DFT results

Within HSE06, RuS2 (space group P42/mnm) is found to have a lowest optical phonon at the zone centre (negative if imaginary) of -44.84 cm⁻¹.
Within r²SCAN, ordered Ga₀.₅Al₀.₅P₀.₅Sb₀.₅ (space group Pmm2, no. 25) (+1% (010) biaxial strain) (remark: without LO-TO splitting) is found to have a top optical phonon of 393 cm-1.